| crystal | space group | case | theory | largest lasting moment of a d shell in the paramagnet [μB] | largest instantaneous moment of a d shell [μB] |
|---|---|---|---|---|---|
| BeMnO2 | I-42d, #122 | on the lattice of BeCdO2 | PBEsol+DMFT | 4.845 | 4.861 |